Relaxed structures from a DFT study of HCOOH adsorbed on fluorinated anatase TiO2(101), with 5.2 terminal F and 5.2 bridging F per nm²

They can include metastable forms and reference structures, such as a clean host or a free molecule. Learned potentials proposed many of the starting structures, and made any amorphous part.

A slab (CF24H2O86Ti48), relaxed in r2SCAN+rVV10 with the first 42 atoms held:
161
Lattice="11.3252 0 0 0 10.2475 0 0 0 32" pbc="T T F"
F 3.767 3.546 5.002
F 7.538 3.544 5.002
F 11.314 3.545 5
F 1.879 8.669 5.002
F 5.65 8.667 5.001
F 9.429 8.669 5.001
F 3.764 1.224 6.089
F 7.542 1.224 6.09
F 11.317 1.224 6.089
F 1.877 6.347 6.089
F 5.652 6.347 6.089
F 9.429 6.348 6.089
Ti 3.766 3.128 6.697
Ti 7.542 3.128 6.697
Ti 11.317 3.127 6.695
Ti 1.878 8.25 6.697
Ti 5.652 8.25 6.696
Ti 9.428 8.251 6.696
O 1.878 3.411 6.979
O 5.653 3.412 6.982
O 9.428 3.411 6.98
O 3.765 8.535 6.982
O 7.541 8.535 6.98
O 11.316 8.536 6.98
O 3.765 4.921 7.495
O 7.541 4.921 7.494
O 11.316 4.92 7.494
O 1.878 10.044 7.495
O 5.653 10.044 7.493
O 9.428 10.045 7.494
Ti 3.766 0.142 7.724
Ti 7.541 0.141 7.724
Ti 11.317 0.142 7.724
Ti 1.879 5.265 7.725
Ti 5.654 5.265 7.725
Ti 9.43 5.266 7.725
O 3.767 1.957 8.402
O 7.542 1.957 8.403
O 11.316 1.958 8.403
O 1.879 7.081 8.402
O 5.655 7.081 8.403
O 9.43 7.081 8.403
O 1.881 4.926 9.565
O 5.658 4.926 9.569
O 9.431 4.925 9.567
O 3.764 10.049 9.569
O 7.538 10.048 9.568
O 11.314 10.048 9.568
Ti 3.77 1.674 10.264
Ti 7.544 1.674 10.265
Ti 11.319 1.676 10.265
Ti 1.877 6.804 10.265
Ti 5.649 6.8 10.262
Ti 9.426 6.803 10.265
O 1.882 2.018 10.467
O 5.658 2.018 10.469
O 9.431 2.019 10.469
O 3.763 7.147 10.468
O 7.537 7.144 10.467
O 11.313 7.146 10.468
O 3.771 3.509 11.019
O 7.544 3.508 11.026
O 11.319 3.509 11.022
O 1.876 8.634 11.029
O 5.65 8.633 11.031
O 9.425 8.633 11.027
Ti 5.657 3.85 11.228
Ti 1.884 3.855 11.215
Ti 9.431 3.855 11.217
Ti 3.764 8.983 11.23
Ti 7.536 8.978 11.224
Ti 11.313 8.98 11.222
O 3.78 0.594 11.91
O 7.547 0.585 11.911
O 11.321 0.59 11.908
O 1.87 5.714 11.9
O 5.64 5.713 11.906
O 9.415 5.714 11.904
O 1.898 3.555 13.085
O 5.662 3.555 13.1
O 9.441 3.559 13.093
O 3.755 8.688 13.102
O 7.535 8.674 13.099
O 11.306 8.681 13.099
Ti 0.001 0.29 13.777
Ti 3.779 0.296 13.783
Ti 7.55 0.278 13.779
Ti 1.87 5.424 13.77
Ti 5.636 5.415 13.766
Ti 9.418 5.419 13.771
O 1.889 0.647 13.97
O 5.667 0.638 13.988
O 9.436 0.63 13.982
O 3.752 5.766 13.98
O 7.528 5.759 13.974
O 11.302 5.779 13.959
O 7.555 2.126 14.517
O 11.32 2.123 14.54
O 5.641 7.248 14.534
O 3.782 2.125 14.57
O 1.87 7.25 14.552
O 9.415 7.246 14.555
Ti 1.888 2.471 14.734
Ti 9.435 2.463 14.737
Ti 5.678 2.457 14.774
Ti 3.755 7.597 14.766
Ti 7.524 7.579 14.755
Ti 11.302 7.592 14.751
O 9.406 4.348 15.423
O 1.81 4.354 15.398
O 5.621 4.351 15.428
O 0.016 9.481 15.431
O 3.792 9.487 15.432
O 7.552 9.455 15.439
O 1.886 2.222 16.605
O 5.764 2.212 16.638
O 9.411 2.193 16.61
O 3.773 7.346 16.619
O 7.496 7.286 16.619
O 11.299 7.331 16.616
Ti 5.572 4.042 17.244
Ti 1.842 4.067 17.238
Ti 9.398 4.05 17.255
O 3.7 4.518 17.343
Ti 0.028 9.177 17.266
Ti 3.832 9.222 17.279
Ti 7.534 9.159 17.277
O 7.49 4.349 17.526
O 11.291 4.407 17.475
O 1.908 9.522 17.519
O 9.457 9.495 17.521
O 5.687 9.529 17.554
O 7.567 0.716 18.002
O 0.016 0.778 18.026
O 3.806 0.781 18.01
O 9.387 5.881 18.001
O 1.829 5.914 18.073
O 5.627 5.867 18.091
Ti 9.492 1.041 18.282
Ti 1.96 1.066 18.301
Ti 7.492 6.148 18.295
Ti 3.71 6.212 18.306
Ti 11.275 6.183 18.319
Ti 5.767 1.137 18.491
F 4.988 2.944 18.799
F 1.914 2.997 18.88
F 9.527 2.975 18.893
F 7.558 8.034 18.924
F 0.011 8.081 18.916
F 3.773 8.099 18.915
O 7.025 2.401 19.755
F 5.478 0.341 20.037
F 1.917 0.69 20.011
F 9.409 0.681 20.01
F 7.596 5.639 20.025
F 3.731 5.728 19.994
F 11.201 5.744 20.016
C 7.285 2.378 20.953
H 7.891 4.16 20.98
H 7.089 1.511 21.587
O 7.812 3.383 21.581

A slab (CF24H2O86Ti48), relaxed in r2SCAN+rVV10 with the first 42 atoms held:
161
Lattice="11.3252 0 0 0 10.2475 0 0 0 32" pbc="T T F"
F 3.767 3.546 5.002
F 7.538 3.544 5.002
F 11.314 3.545 5
F 1.879 8.669 5.002
F 5.65 8.667 5.001
F 9.429 8.669 5.001
F 3.764 1.224 6.089
F 7.542 1.224 6.09
F 11.317 1.224 6.089
F 1.877 6.347 6.089
F 5.652 6.347 6.089
F 9.429 6.348 6.089
Ti 3.766 3.128 6.697
Ti 7.542 3.128 6.697
Ti 11.317 3.127 6.695
Ti 1.878 8.25 6.697
Ti 5.652 8.25 6.696
Ti 9.428 8.251 6.696
O 1.878 3.411 6.979
O 5.653 3.412 6.982
O 9.428 3.411 6.98
O 3.765 8.535 6.982
O 7.541 8.535 6.98
O 11.316 8.536 6.98
O 3.765 4.921 7.495
O 7.541 4.921 7.494
O 11.316 4.92 7.494
O 1.878 10.044 7.495
O 5.653 10.044 7.493
O 9.428 10.045 7.494
Ti 3.766 0.142 7.724
Ti 7.541 0.141 7.724
Ti 11.317 0.142 7.724
Ti 1.879 5.265 7.725
Ti 5.654 5.265 7.725
Ti 9.43 5.266 7.725
O 3.767 1.957 8.402
O 7.542 1.957 8.403
O 11.316 1.958 8.403
O 1.879 7.081 8.402
O 5.655 7.081 8.403
O 9.43 7.081 8.403
O 1.875 4.925 9.568
O 5.652 4.925 9.567
O 9.427 4.925 9.568
O 3.77 10.049 9.569
O 7.542 10.048 9.568
O 11.319 10.049 9.566
Ti 3.762 1.673 10.262
Ti 7.539 1.677 10.265
Ti 11.315 1.679 10.264
Ti 1.882 6.8 10.264
Ti 5.657 6.799 10.264
Ti 9.431 6.801 10.265
O 1.876 2.021 10.469
O 5.649 2.017 10.468
O 9.426 2.02 10.469
O 3.771 7.144 10.467
O 7.544 7.145 10.468
O 11.319 7.143 10.467
O 3.763 3.508 11.024
O 7.538 3.508 11.022
O 11.313 3.51 11.026
O 1.883 8.633 11.021
O 5.657 8.631 11.031
O 9.431 8.633 11.026
Ti 1.877 3.857 11.226
Ti 5.649 3.852 11.222
Ti 9.425 3.855 11.22
Ti 3.77 8.973 11.231
Ti 7.544 8.981 11.221
Ti 11.321 8.979 11.217
O 3.754 0.586 11.909
O 7.53 0.589 11.908
O 11.309 0.589 11.902
O 1.893 5.718 11.907
O 5.66 5.71 11.906
O 9.433 5.713 11.905
O 1.871 3.563 13.096
O 5.647 3.551 13.091
O 9.418 3.558 13.096
O 0.009 8.678 13.087
O 3.771 8.675 13.104
O 7.553 8.682 13.099
Ti 3.751 0.285 13.769
Ti 7.531 0.29 13.776
Ti 11.309 0.297 13.771
Ti 1.891 5.421 13.778
Ti 5.664 5.404 13.772
Ti 9.437 5.416 13.774
O 1.868 0.635 13.985
O 5.642 0.632 13.975
O 9.416 0.646 13.969
O 0.001 5.775 13.963
O 3.779 5.763 13.984
O 7.549 5.758 13.978
O 3.755 2.122 14.531
O 7.53 2.122 14.546
O 11.308 2.125 14.541
O 5.666 7.247 14.525
O 9.431 7.247 14.544
O 1.894 7.246 14.576
Ti 9.416 2.465 14.745
Ti -0.001 7.594 14.737
Ti 7.547 7.588 14.744
Ti 1.87 2.471 14.758
Ti 5.638 2.453 14.753
Ti 3.789 7.575 14.78
O 5.67 4.335 15.424
O 1.897 4.36 15.423
O 9.46 4.355 15.427
O 3.751 9.466 15.437
O 7.507 9.471 15.438
O 11.259 9.478 15.405
O 1.881 2.221 16.61
O 5.619 2.173 16.611
O 9.412 2.205 16.612
O 3.867 7.321 16.649
O 7.525 7.314 16.615
O 11.314 7.343 16.605
Ti 11.281 9.189 17.243
Ti 5.652 4.03 17.256
Ti 9.467 4.049 17.26
Ti 1.943 4.099 17.268
Ti 3.703 9.168 17.255
Ti 7.505 9.165 17.272
O 1.823 9.605 17.38
O 0.024 4.396 17.515
O 3.802 4.417 17.516
O 7.571 4.377 17.501
O 9.402 9.524 17.488
O 5.607 9.451 17.579
O 7.498 0.756 18.018
O 5.677 5.844 18.005
O 1.919 5.919 17.987
O 9.458 5.897 18.026
O 3.742 0.753 18.053
O 11.274 0.789 18.052
Ti 5.612 1.027 18.334
Ti 1.834 1.084 18.293
Ti 9.392 1.055 18.317
Ti 0.081 6.188 18.297
Ti 7.618 6.158 18.285
Ti 3.893 6.247 18.472
F 3.219 8.07 18.843
F 5.667 2.939 18.911
F 1.902 2.978 18.901
F 9.444 2.958 18.91
F 0.023 8.113 18.885
F 7.642 8.075 18.904
O 5.163 7.302 19.921
F 1.851 0.625 19.988
F 5.639 0.62 20.043
F 9.352 0.627 20.016
F 3.479 5.334 19.983
F 0.05 5.805 20.007
F 7.553 5.75 20.006
C 5.455 7.161 21.105
H 4.318 5.719 21.407
H 6.185 7.822 21.576
O 4.962 6.269 21.909

A slab (CF24H2O86Ti48), relaxed in r2SCAN+rVV10 with the first 42 atoms held:
161
Lattice="11.3252 0 0 0 10.2475 0 0 0 32" pbc="T T F"
F 3.767 3.546 5.002
F 7.538 3.544 5.002
F 11.314 3.545 5
F 1.879 8.669 5.002
F 5.65 8.667 5.001
F 9.429 8.669 5.001
F 3.764 1.224 6.089
F 7.542 1.224 6.09
F 11.317 1.224 6.089
F 1.877 6.347 6.089
F 5.652 6.347 6.089
F 9.429 6.348 6.089
Ti 3.766 3.128 6.697
Ti 7.542 3.128 6.697
Ti 11.317 3.127 6.695
Ti 1.878 8.25 6.697
Ti 5.652 8.25 6.696
Ti 9.428 8.251 6.696
O 1.878 3.411 6.979
O 5.653 3.412 6.982
O 9.428 3.411 6.98
O 3.765 8.535 6.982
O 7.541 8.535 6.98
O 11.316 8.536 6.98
O 3.765 4.921 7.495
O 7.541 4.921 7.494
O 11.316 4.92 7.494
O 1.878 10.044 7.495
O 5.653 10.044 7.493
O 9.428 10.045 7.494
Ti 3.766 0.142 7.724
Ti 7.541 0.141 7.724
Ti 11.317 0.142 7.724
Ti 1.879 5.265 7.725
Ti 5.654 5.265 7.725
Ti 9.43 5.266 7.725
O 3.767 1.957 8.402
O 7.542 1.957 8.403
O 11.316 1.958 8.403
O 1.879 7.081 8.402
O 5.655 7.081 8.403
O 9.43 7.081 8.403
O 1.878 4.925 9.566
O 5.654 4.925 9.568
O 9.428 4.925 9.568
O 3.767 10.049 9.568
O 7.54 10.048 9.568
O 11.316 10.049 9.567
Ti 3.767 1.676 10.264
Ti 7.541 1.675 10.265
Ti 11.316 1.677 10.264
Ti 1.879 6.802 10.265
Ti 5.654 6.799 10.264
Ti 9.429 6.799 10.265
O 1.879 2.018 10.467
O 5.655 2.019 10.469
O 9.428 2.019 10.47
O 3.767 7.144 10.468
O 7.542 7.143 10.467
O 11.316 7.144 10.468
O 3.767 3.509 11.022
O 7.541 3.508 11.027
O 11.316 3.509 11.023
O 1.879 8.633 11.026
O 5.654 8.632 11.026
O 9.429 8.632 11.026
Ti 1.879 3.854 11.217
Ti 5.654 3.854 11.224
Ti 9.428 3.854 11.224
Ti 3.767 8.98 11.222
Ti 7.541 8.977 11.221
Ti 11.316 8.98 11.222
O 3.769 0.59 11.907
O 7.541 0.585 11.907
O 11.314 0.59 11.907
O 1.879 5.713 11.903
O 5.656 5.714 11.908
O 9.427 5.714 11.908
O 1.879 3.553 13.088
O 5.651 3.558 13.097
O 9.432 3.558 13.097
O 3.767 8.681 13.095
O 7.541 8.674 13.097
O 11.315 8.681 13.095
Ti 3.768 0.29 13.775
Ti 7.541 0.283 13.774
Ti 11.315 0.29 13.775
Ti 1.879 5.416 13.771
Ti 5.653 5.41 13.774
Ti 9.43 5.409 13.774
O 1.879 0.642 13.971
O 5.655 0.631 13.981
O 9.428 0.631 13.981
O 3.768 5.762 13.974
O 7.541 5.76 13.978
O 11.315 5.762 13.974
O 3.771 2.122 14.549
O 7.541 2.124 14.511
O 11.312 2.122 14.549
O 1.879 7.246 14.54
O 5.655 7.246 14.543
O 9.428 7.246 14.543
Ti 1.879 2.464 14.739
Ti 3.768 7.587 14.75
Ti 7.541 7.583 14.75
Ti 11.315 7.587 14.75
Ti 5.66 2.456 14.756
Ti 9.422 2.457 14.756
O 5.66 4.346 15.434
O 9.422 4.346 15.435
O 1.878 4.35 15.411
O 3.764 9.475 15.428
O 7.541 9.466 15.435
O 11.319 9.474 15.428
O 1.878 2.206 16.605
O 5.709 2.187 16.612
O 9.374 2.187 16.612
O 3.772 7.323 16.61
O 7.541 7.306 16.621
O 11.31 7.323 16.61
Ti 1.878 4.051 17.247
Ti 5.646 4.026 17.262
Ti 9.436 4.026 17.262
Ti 3.771 9.178 17.262
Ti 7.541 9.163 17.27
Ti 11.311 9.178 17.262
O 0 4.413 17.452
O 3.757 4.414 17.451
O 1.879 9.499 17.514
O 5.656 9.506 17.517
O 9.426 9.506 17.517
O 7.541 4.331 17.568
O 3.768 0.765 18.01
O 11.315 0.764 18.011
O 1.878 5.896 18.049
O 5.664 5.873 18.033
O 9.418 5.872 18.034
O 7.541 0.741 18.068
Ti 1.879 1.05 18.306
Ti 3.765 6.175 18.31
Ti 7.541 6.158 18.31
Ti 11.317 6.174 18.311
Ti 5.661 1.044 18.369
Ti 9.422 1.044 18.37
F 5.385 2.929 18.883
F 9.694 2.929 18.884
F 1.879 2.966 18.891
F 3.772 8.076 18.906
F 7.542 8.065 18.911
F 11.31 8.075 18.906
F 5.571 0.538 20.039
F 9.51 0.537 20.04
F 1.88 0.651 20.009
F 3.792 5.734 20.005
F 11.29 5.735 20.005
F 7.54 5.786 20.05
O 7.537 2.634 20.259
C 7.506 2.718 21.463
H 7.515 4.589 21.49
H 7.482 1.856 22.141
O 7.495 3.857 22.137

A slab (CF24H2O86Ti48), relaxed in r2SCAN+rVV10 with the first 42 atoms held:
161
Lattice="11.3252 0 0 0 10.2475 0 0 0 32" pbc="T T F"
F 3.767 3.546 5.002
F 7.538 3.544 5.002
F 11.314 3.545 5
F 1.879 8.669 5.002
F 5.65 8.667 5.001
F 9.429 8.669 5.001
F 3.764 1.224 6.089
F 7.542 1.224 6.09
F 11.317 1.224 6.089
F 1.877 6.347 6.089
F 5.652 6.347 6.089
F 9.429 6.348 6.089
Ti 3.766 3.128 6.697
Ti 7.542 3.128 6.697
Ti 11.317 3.127 6.695
Ti 1.878 8.25 6.697
Ti 5.652 8.25 6.696
Ti 9.428 8.251 6.696
O 1.878 3.411 6.979
O 5.653 3.412 6.982
O 9.428 3.411 6.98
O 3.765 8.535 6.982
O 7.541 8.535 6.98
O 11.316 8.536 6.98
O 3.765 4.921 7.495
O 7.541 4.921 7.494
O 11.316 4.92 7.494
O 1.878 10.044 7.495
O 5.653 10.044 7.493
O 9.428 10.045 7.494
Ti 3.766 0.142 7.724
Ti 7.541 0.141 7.724
Ti 11.317 0.142 7.724
Ti 1.879 5.265 7.725
Ti 5.654 5.265 7.725
Ti 9.43 5.266 7.725
O 3.767 1.957 8.402
O 7.542 1.957 8.403
O 11.316 1.958 8.403
O 1.879 7.081 8.402
O 5.655 7.081 8.403
O 9.43 7.081 8.403
O 1.882 4.925 9.569
O 5.655 4.924 9.569
O 9.431 4.925 9.566
O 3.764 10.049 9.567
O 7.538 10.048 9.568
O 11.313 10.05 9.568
Ti 3.769 1.675 10.264
Ti 7.543 1.677 10.264
Ti 11.32 1.676 10.264
Ti 1.874 6.797 10.262
Ti 5.651 6.801 10.265
Ti 9.428 6.803 10.265
O 1.883 2.02 10.467
O 5.656 2.021 10.468
O 9.431 2.019 10.467
O 3.762 7.141 10.468
O 7.539 7.144 10.469
O 11.314 7.145 10.47
O 3.769 3.508 11.031
O 7.544 3.509 11.026
O 11.321 3.509 11.022
O 1.875 8.632 11.025
O 5.651 8.632 11.023
O 9.426 8.634 11.027
Ti 1.882 3.849 11.231
Ti 5.656 3.857 11.221
Ti 9.433 3.855 11.217
Ti 3.761 8.976 11.221
Ti 7.538 8.98 11.22
Ti 11.315 8.982 11.226
O 0.005 0.594 11.907
O 3.772 0.587 11.906
O 7.545 0.59 11.906
O 1.867 5.71 11.909
O 5.643 5.713 11.908
O 9.421 5.713 11.902
O 1.884 3.551 13.104
O 5.665 3.559 13.099
O 9.447 3.554 13.088
O 3.76 8.675 13.092
O 7.53 8.682 13.096
O 11.308 8.688 13.097
Ti 0.003 0.297 13.778
Ti 3.776 0.281 13.772
Ti 7.55 0.293 13.774
Ti 1.864 5.41 13.769
Ti 5.644 5.414 13.777
Ti 9.422 5.421 13.771
O 1.891 0.64 13.984
O 5.662 0.634 13.979
O 9.439 0.652 13.964
O 3.754 5.756 13.975
O 7.528 5.771 13.968
O 11.306 5.76 13.985
O 3.778 2.123 14.525
O 7.543 2.123 14.544
O 1.867 7.247 14.532
O 5.642 7.246 14.546
O 9.421 7.249 14.541
O 0.007 2.123 14.576
Ti 5.659 2.465 14.745
Ti 9.437 2.471 14.737
Ti 7.528 7.59 14.745
Ti 1.902 2.452 14.78
Ti 3.751 7.577 14.753
Ti 11.307 7.596 14.758
O 1.863 4.344 15.437
O 5.62 4.348 15.437
O 9.371 4.355 15.405
O 0.011 9.485 15.423
O 3.783 9.46 15.425
O 7.572 9.48 15.427
O 1.98 2.198 16.649
O 5.637 2.191 16.615
O 9.426 2.22 16.605
O 3.731 7.298 16.612
O 7.524 7.33 16.612
O 11.319 7.346 16.61
Ti 9.393 4.066 17.243
Ti 1.815 4.046 17.255
Ti 5.618 4.043 17.271
Ti 0.056 9.224 17.269
Ti 3.765 9.154 17.257
Ti 7.581 9.173 17.26
O 11.26 4.484 17.378
O 7.514 4.402 17.487
O 1.915 9.542 17.519
O 5.684 9.501 17.502
O 9.461 9.521 17.515
O 3.72 4.328 17.578
O 3.791 0.721 18.005
O 0.031 0.796 17.987
O 7.57 0.774 18.026
O 5.611 5.881 18.018
O 1.854 5.878 18.054
O 9.386 5.914 18.052
Ti 5.731 1.035 18.286
Ti 9.519 1.065 18.297
Ti 3.723 6.151 18.334
Ti 7.503 6.179 18.317
Ti 11.27 6.209 18.293
Ti 2.006 1.126 18.469
F 1.325 2.948 18.841
F 5.76 2.952 18.904
F 9.46 2.99 18.885
F 0.015 8.103 18.901
F 3.78 8.063 18.912
F 7.558 8.082 18.91
O 3.281 2.196 19.906
F 1.596 0.225 19.988
F 5.663 0.628 20.007
F 9.487 0.682 20.008
F 3.752 5.742 20.043
F 7.463 5.75 20.016
F 11.287 5.751 19.988
C 3.567 2.074 21.093
H 2.43 0.634 21.412
H 4.295 2.742 21.558
O 3.069 1.194 21.909
